Computed values

## baddeleyite (zirconium(IV) oxide), defect pair of an O interstitial and a Nb atom occupying a Zr lattice site, charge -2, spin 1/2, about C1 symmetry, nucleus: Nb with 8 O at 2.04 to 2.39 Å, part of the defect and with the most spin
HSE06 results
remark: transition-metal guests' couplings missed their lab check; much of the isotropic part may be the PAW potential's error; the PAW potential put a test molecule's isotropic part far off; the orbital term is left out, and may be large
⁹³Nb principal hyperfine coupling constant of smallest magnitude: -52.1 MHz
⁹³Nb principal hyperfine coupling constant of intermediate magnitude: -317 MHz
largest-magnitude ⁹³Nb A-tensor eigenvalue: -378 MHz
core spin-polarization correction to the Fermi-contact hyperfine parameter a_iso of ⁹³Nb: -48.9 MHz